First-principles data

At the LDA level, Mg3Zn3SeTe5 [P3m1] shows a ΔHf of -0.54 eV atom⁻¹.